F substituting for one Ir atom 0.7 Å beneath the stepped Ir(211) surface, F displaced from the lattice site after relaxation | rev-vdW-DF2 (remark: metastable, as the impurity lies lower away from the site) | vertical offset of F above the highest atoms of the clean substrate: 0.07 Å | distance of F from the ideal lattice position: 1.76 Å | shortest F–Ir distance: 2.15 Å | Bader net atomic charge Q(F): -0.59 e | maximum atomic displacement d_max in the host: 0.12 Å
F substituting for one Cu atom at a depth of 3.5 Å in Al-terminated θ-CuAl2(001), F displaced from the lattice site after relaxation | rev-vdW-DF2 | vertical offset of F above the highest atoms of the clean substrate: -3.38 Å | distance of F from the ideal lattice position: 1.47 Å | shortest F–Al distance: 1.83 Å | Bader net atomic charge Q(F): -1.03 e | maximum atomic displacement d_max in the host: 0.35 Å